Computed values

Within r2SCAN meta-GGA, Y2Ir3Al9 (Cmcm, #63) is found to have a calculated bandgap energy of 0.00 eV.